Calculated properties

Calculations on NbP (I41md, No. 109) with MACE-MPA-0 (machine-learned potential) yield a volume of 16 Å³ per atom. With rev-vdW-DF2, we obtain for ordered MoSSe0.75Te0.25 (Pm, No. 6) a volume of 20 Å³ per atom.